Simulation summary

Compound	Symmetry	System	Theory	Result
intermetallic WRu₂Ni	P4/mmm	under uniaxial strain of +1% in the [001] direction	DFT-PBEsol	lowest Γ-point phonon frequency excluding acoustic modes (imaginary reported as negative) 116.3 1/cm
LaH2I	P-3m1	+1.8% shear strain between [11-20] and [0001]	DD-r2SCANH	computed E_gap 3.7 eV
Ru₂Ni₂Sr₂Si₃Ge	C2	(001) in-plane biaxial strain of +0.75%	HSE12s+SOC	computed E_gap 0.0 eV
MgZr3N4	I4/mmm	-	DFT (LDA)	volume 11 Å3/atom